Simulation summary

Ca2Rh6GaSnGe2 (space group P-6m2) by r2SCAN+D3(BJ)+SOC (remark: doubtful: the cell and its end members may not have kept one structure) => mixing energy relative to CaRh₃GaGe and CaRh₃SnGe in the P6̄m2 structure 8.131 meV per atom